According to HSE, ordered BaZnSe1.5S0.5 in #1 has a mean atomic volume of 34.7 Å³ per atom.
At the PET-MAD-S 1.6 (machine-learned potential) level, MgHg2Zn3Se6 in Pmm2 shows a mean atomic volume of 25.5 Å³ per atom.
According to GGA-PBEsol, Sc2Si3Ge in Pm (remark: doubtful: it relaxed to a cell whose proportions differ from the given one's by over 8%) has a mean atomic volume of 16.6 Å³ per atom.
At the rev-vdW-DF2 level, Sn2ZrS4Te2 in #164 shows a mean atomic volume of 25.8 Å³ per atom.
At the r²SCAN level, Y2TaMoCSi2 in #8 shows a mean atomic volume of 18.1 Å³ per atom.
At the r²SCAN level, Be2Si2P3Bi in #5 shows a mean atomic volume of 18.8 Å³ per atom.
According to CHGNet 0.3.0 (machine-learned potential), Ti2PtCuAl2 in #187 (-0.8% uniaxial strain along [1-100]) has a mean atomic volume of 15.2 Å³ per atom.
At the mBEEF level, ordered Sc2Al0.5In0.5Si2 in #83 shows a mean atomic volume of 17.9 Å³ per atom.
At the r2SCAN+rVV10 level, Hg4SnS3Te2 in #160 shows a mean atomic volume of 24.1 Å³ per atom.
At the GGA-PBEsol level, CaPb3Ge2O8 in #5 (-0.5% uniaxial strain along [010]) shows a mean atomic volume of 15.0 Å³ per atom.
At the PET-OMat-S (machine-learned potential) level, Ti3SnO8 in #71 shows a mean atomic volume of 11.2 Å³ per atom.
According to r²SCAN, TaRu3O8 in #148 has a mean atomic volume of 9.8 Å³ per atom.
According to PET-MAD-S 1.6 (machine-learned potential), Ga2TeSe4 in #87 (+2% uniaxial strain along [001]) has a mean atomic volume of 27.1 Å³ per atom.
At the r²SCAN level, CaCoNiSi2 in #131 shows a mean atomic volume of 14.9 Å³ per atom.
At the MACE-MPA-0 (machine-learned potential) level, Mo2In2C in #194 shows a mean atomic volume of 16.5 Å³ per atom.
At the GGA-PBEsol level, Ag3Cu3Pt in #63 (+0.5% biaxial strain in the (100) plane) shows a mean atomic volume of 14.2 Å³ per atom.
At the r²SCAN level, V4GaB in P4/mcc shows a mean atomic volume of 12.2 Å³ per atom.
At the HSE level, MgCdSn2O6 in R3 shows a mean atomic volume of 12.1 Å³ per atom.
At the r²SCAN level, MnCoGe in #107 (remark: doubtful: it relaxed to a cell whose proportions differ from the given one's by over 8%) shows a mean atomic volume of 13.2 Å³ per atom.
At the GGA-PBEsol level, CdHfNbC in #10 shows a mean atomic volume of 16.1 Å³ per atom.
At the GGA-PBEsol level, ZrWN2 in #174 (-1% biaxial strain in the (0001) plane) shows a mean atomic volume of 11.4 Å³ per atom.
According to r²SCAN, W2Pd2AgAu in #74 (at 12 GPa) has a mean atomic volume of 15.1 Å³ per atom.
At the MACE-MPA-0 (machine-learned potential) level, Ba2NiAg3Si2 in P3m1 shows a mean atomic volume of 24.5 Å³ per atom.
At the PET-OMat-S+D3(BJ) (machine-learned potential) level, face-centered cubic argon shows a mean atomic volume of 39.2 Å³ per atom.